{"compound": "beta-gallium oxide", "system": "Li_{Ga}-Fe_{Ga} complex, charge +1, spin 3, on the Ga site with 4 O at a mean 1.84 Å and the Ga site with 6 O at a mean 2.00 Å, about C1 symmetry, nucleus: Li with 4 O at 1.85 to 1.96 Å, part of the defect, 3.32 Å from the atom with the most spin", "method": "HSE06", "A(⁷Li) principal value (smallest in magnitude) [MHz]": 0.25, "⁷Li A-tensor eigenvalue with the second-largest absolute value [MHz]": -0.98, "largest-magnitude principal value of the ⁷Li hyperfine tensor [MHz]": -1.47}
{"compound": "gallium nitride (GaN)", "system": "Si_{Ga}-Li_{Ga} complex, charge 0, spin 1/2, about Cs symmetry, nucleus: Li with 3 N at 1.95 to 2.02 Å, part of the defect, 2.47 Å from the atom with the most spin", "method": "HSE06", "A(⁷Li) principal value (smallest in magnitude) [MHz]": -1.05, "⁷Li A-tensor eigenvalue with the second-largest absolute value [MHz]": -8.23, "largest-magnitude principal value of the ⁷Li hyperfine tensor [MHz]": -8.47}